Simulation summary

cubic Mn$_{3}$GeC (space group Pm$\bar{3}$m), substitutional Sn on the Ge site, site fraction 1/7 | mTASK | DOS within ~0.4 eV of E$_{F}$ 0.485 states/eV per atom | spin polarisation in the vicinity of the Fermi level -27.32 % | total magnetic moment per cell 67.29 Bohr magnetons | largest single-site spin moment (m$_{max}$) 3.327 Bohr magnetons
tetragonal PdNb$_{2}$Zr$_{2}$ (space group I4/mmm) | DFT-LDA | DOS within ~0.4 eV of E$_{F}$ 0.923 states/eV per atom
In3Sn (space group Pm-3m), neutral In vacancy, 32-atom cell | DFT-LDA (remark: doubtful) | DOS within ~0.4 eV of E$_{F}$ 0.536 states/eV per atom
hexagonal CrNi$_{12}$Ge$_{5}$ (space group P$\bar{6}$2m), far configuration | DFT-LDA | DOS within ~0.4 eV of E$_{F}$ 0.754 states/eV per atom | spin polarisation in the vicinity of the Fermi level 20.97 % | total magnetic moment per cell 5.624 Bohr magnetons | largest single-site spin moment (m$_{max}$) 2.338 Bohr magnetons
orthorhombic Ta$_{2}$LaN$_{4}$ (space group Cmcm), neutral vacant Ta site, periodic cell with 42 atoms | r²SCAN | DOS within ~0.4 eV of E$_{F}$ 0.043 states/eV per atom
U2SbN2 (space group I4/mmm) | HISS | DOS within ~0.4 eV of E$_{F}$ 0.406 states/eV per atom | spin polarisation in the vicinity of the Fermi level 65.57 % | largest single-site spin moment (m$_{max}$) 1.416 Bohr magnetons
trigonal Ni$_{6}$BSi$_{2}$ (space group P31m), substitutional Ga on the Si site, site fraction 1/6 | optB88-vdW | DOS within ~0.4 eV of E$_{F}$ 0.504 states/eV per atom
monoclinic Ti$_{8}$C$_{3}$N$_{2}$ (space group C2/m), substitutional Pb on the Ti site (next to 3 C and 1 N), site fraction 1/16 | HISS | DOS within ~0.4 eV of E$_{F}$ 0.377 states/eV per atom
rhombohedral Ni$_{2}$MgAsO$_{6}$ (space group R3), substitutional Te on the As site, site fraction 1/4 | OFR2 | DOS within ~0.4 eV of E$_{F}$ 0.211 states/eV per atom | spin polarisation in the vicinity of the Fermi level 98.73 % | total magnetic moment per cell 13 Bohr magnetons | largest single-site spin moment (m$_{max}$) 1.507 Bohr magnetons
D022 Al$_{3}$Ta | r²SCAN | DOS within ~0.4 eV of E$_{F}$ 0.166 states/eV per atom
hexagonal Cu$_{6}$La$_{2}$Sr (space group P6/mmm) | AM05 | DOS within ~0.4 eV of E$_{F}$ 0.615 states/eV per atom
monoclinic Au$_{2}$Pt$_{7}$Sr$_{3}$ (space group C2/m), substitutional In on the Au site, site fraction 1/6 | HISS | DOS within ~0.4 eV of E$_{F}$ 0.383 states/eV per atom
tetragonal PdRh$_{2}$Si$_{2}$ (space group P4/mbm), neutral interstitial C, periodic cell with 30 atoms | DFT-LDA | DOS within ~0.4 eV of E$_{F}$ 0.328 states/eV per atom
monoclinic Mo$_{2}$WTa$_{2}$Si$_{3}$ (space group C2/c), neutral vacant Si site (next to 4 Mo, 2 Si and 4 Ta), periodic cell with 32 atoms | r2SCAN+D3(BJ)+SOC | DOS within ~0.4 eV of E$_{F}$ 0.511 states/eV per atom
trigonal Al$_{8}$Sc$_{3}$La (space group P3m1), neutral vacant Sc site (next to 12 Al, 1 La and 3 Sc), periodic cell with 36 atoms | HSE | DOS within ~0.4 eV of E$_{F}$ 0.463 states/eV per atom
tetragonal PdTa (space group P4/nmm), substitutional Ce on the Ta site, site fraction 1/16 | r²SCAN | DOS within ~0.4 eV of E$_{F}$ 0.603 states/eV per atom
tetragonal Ga$_{2}$PdRhLa (space group P4/nmm), neutral Pd on the Rh site, periodic cell with 30 atoms | r²SCAN | DOS within ~0.4 eV of E$_{F}$ 0.547 states/eV per atom
Y3Si2 (space group P4/mbm) | GGA-PBEsol | DOS within ~0.4 eV of E$_{F}$ 0.832 states/eV per atom
rhombohedral Zn$_{4}$Sc$_{2}$MgCa (space group R$\bar{3}$m) | HSE12s | DOS within ~0.4 eV of E$_{F}$ 0.434 states/eV per atom
Nb4VRu (space group P4/mmm), Pd substituting for Ru, 1 in 4 | SOGGA | DOS within ~0.4 eV of E$_{F}$ 0.958 states/eV per atom
rocksalt CdO, substitutional Sc on the Cd site, site fraction 1/16 | WC | DOS within ~0.4 eV of E$_{F}$ 0.042 states/eV per atom
ZrTaNb4N6 (space group P3m1) | GGA-PBEsol | DOS within ~0.4 eV of E$_{F}$ 0.247 states/eV per atom
tetragonal In$_{5}$AgLa (space group P4/mmm), neutral vacant In site (11-fold site), periodic cell with 28 atoms | r2SCAN+SOC | DOS within ~0.4 eV of E$_{F}$ 0.434 states/eV per atom
triclinic ReMo$_{4}$S$_{5}$Se$_{5}$ (space group P1), substitutional Cl on the Se site (site 4 of 5), site fraction 1/10 | HSE06+D3(BJ) (remark: doubtful: the cells may differ in a second way, such as a distortion that only some of them made, so their differences needn't come from the stated change) | DOS within ~0.4 eV of E$_{F}$ 0.113 states/eV per atom | spin polarisation in the vicinity of the Fermi level -2.79 % | total magnetic moment per cell 1.002 Bohr magnetons | largest single-site spin moment (m$_{max}$) 0.639 Bohr magnetons